Compound & Space group & Case & measured & Method & Remark & Result \\
\hline
ordered Hf₀.₅Ti₀.₅S₂ & P3̄m1 & Sb-for-Hf substitution, x_Sb = 25% & - & vdW-DF2 & doubtful: the moment doesn't fit the electron count, so bands are partly filled on this k-mesh & net spin moment of the cell 0.553 μB; largest spin moment on one atom 0.079 μB \\
θ-Al2O3 & C2/m & (100) surface, 17.2 Å film & bulk Al2O3 (α (sapphire), R-3c): band gap = 8.8 eV & GGA-PBEsol & - & theoretical smallest direct gap 4.560 eV \\